compound; symmetry; system; functional; remark; result
fluorite-type CoSi2; Fm-3m; +1.6% biaxial strain in the (110) plane; PBEsol; -; "density of states within about 0.2 eV of the Fermi energy 0.354 states/eV per atom; avg. Fermi velocity vF 7.223 10⁵ m/s; E_strain 6.025 meV per atom; ⟨σ∥⟩ (tension positive) 4.487 GPa"
Ru-Ir compound Ru4Ir3; R-3m; -; r2SCAN; -; density of states within about 0.2 eV of the Fermi energy 0.883 states/eV per atom
Ta2MoCN2; Amm2; -; rev-vdW-DF2; -; density of states within about 0.2 eV of the Fermi energy 0.179 states/eV per atom
α-NbPd3; -; +2.4% biaxial strain in the (100) plane; SCAN; -; "density of states within about 0.2 eV of the Fermi energy 0.447 states/eV per atom; avg. Fermi velocity vF 4.761 10⁵ m/s"
CuCrTe2; P-3m1; -; PBEsol; -; "density of states within about 0.2 eV of the Fermi energy 0.319 states/eV per atom; avg. Fermi velocity vF 4.216 10⁵ m/s; near-EF spin polarization 61.69 %; highest spin moment of any atom 3.060 Bohr magnetons"
Ta-Ag compound Ta2Ag; Cmmm; -; PBEsol; -; density of states within about 0.2 eV of the Fermi energy 0.905 states/eV per atom
VNbC2 (vanadium niobium carbide); R-3m; on the lattice of TaNbC2; PBE; -; "density of states within about 0.2 eV of the Fermi energy 0.532 states/eV per atom; avg. Fermi velocity vF 4.147 10⁵ m/s"
CoPt2Si6 (cobalt platinum silicide); P-3m1; -; PBEsol; -; density of states within about 0.2 eV of the Fermi energy 0.179 states/eV per atom
L11 CuNi; R-3m; -; PBEsol; doubtful; density of states within about 0.2 eV of the Fermi energy 0.817 states/eV per atom
Cs2CuF4 (cesium copper fluoride); I4/mmm; -; PBEsol; -; "density of states within about 0.2 eV of the Fermi energy 0.146 states/eV per atom; near-EF spin polarization -96.92 %; highest spin moment of any atom 0.713 Bohr magnetons"
Mg-Zn-Cu compound MgZnCu; Imma; +3.6% uniaxial strain along [100], other dimensions held; PBE; -; "density of states within about 0.2 eV of the Fermi energy 0.266 states/eV per atom; uniaxial normal stress (compression negative) 4.720 GPa"
CuZr; Pm-3m; -3% biaxial strain in the (111) plane; PBE; doubtful; density of states within about 0.2 eV of the Fermi energy 1.242 states/eV per atom